| formula | symmetry | system | functional | remark | result | lab value |
|---|---|---|---|---|---|---|
| Nb3Ir | Pm-3n | Na substituting for Ir, 1 in 8 | PBEsol | - | energy of substitution 5.51 eV | - |
| Fe₂NiAs | I4/mmm | - | PET-OMat-S (machine-learned potential) | - | atomic volume 12.2 Å^3/atom | - |
| LaYS3 | P21/m | - | r2SCAN+SOC | - | calculated minimum direct band gap 1.250 eV | - |
| FeSi2 | Cmce | Be substituting for Si (site 1 of 2), 3.12% Be | PBEsol | - | maximum local spin moment 0.015 Bohr magnetons | - |
| Sc₂AgGa₂ | P4/mbm | Vac(Sc) (q = 0), 30-atom cell, μ_i = μ_i(pure element) | PBEsol | - | ΔE_f 3.09 eV | - |
| β-Sr₂SiO₄ | P2₁/c | Be(Si), 1 out of 4 | r2SCAN | - | total spin magnetic moment of the cell 2 Bohr magnetons; maximum local spin moment 0.525 Bohr magnetons | - |
| Ca₃CoRhO₆ | R3̄c | - | PBEsol | - | maximum local spin moment 2.698 Bohr magnetons | ordered moment 3.7 μB (for Co, along c, ordered trigonal prismatic Co site, neutron diffraction) |
| Sn6GaBi | P4/mmm | - | r2SCAN | - | reflectivity at 589 nm 83.20 %; index of refraction at 589 nm 2.098; imaginary part of the refractive index at 589 nm 6.351; index of refraction at 193 nm 0.193; imaginary part of the refractive index at 193 nm 2.098 | - |
| Cs2CdNiF6 | Fm-3m | neutral Cs vacancy, 30-atom cell, from the pure elements | PBEsol | not the ground state | ΔE_f 4.67 eV | - |
| TaPd₈(100) surface | I4/mmm | thickness t = 16.5 Å | HSE06 | - | electronic DOS in a window of about ±0.2 eV centered on the Fermi energy 0.453 states/eV per atom | - |
| MnCl₄ | P2/c | Vac(Cl) (q = 0) (1-fold site), supercell of 30 atoms, under chlorine-rich conditions | mBEEF | doubtful: it includes the strain energy of another functional's geometry | ΔE_f 0.33 eV | - |
| InAl₃N₂P₂(112̄0) surface | P3m1 | thickness t = 8.8 Å | HSE06 | - | electron affinity χ 3.89 eV | - |
| Pt₂GeSi₂ | P1̄ | Vac(Si) (q = 0) (4-fold site), 30-atom cell, μ_i = μ_i(pure element) | r2SCAN+D3(BJ) | doubtful: it includes the strain energy of another functional's geometry | ΔE_f 2.15 eV | - |
| YScPt₂(110) surface | Fm3̄m | thickness t = 7.1 Å | optB88-vdW | - | workfunction 3.75 eV | - |
| Sr₂Sb₂O₂S₃ | C2/m | Sbᵢ (q = 0), 27 atoms per supercell | TASK | - | calculated energy gap between occupied and unoccupied states 0.340 eV | - |
| MgHg4Te5 | R3m | (010) surface, 6.9 Å film | HSE06 | doubtful: the cell's symmetry or starting geometry may have kept it from a lower structure | valence band maximum below the vacuum level 5.45 eV | - |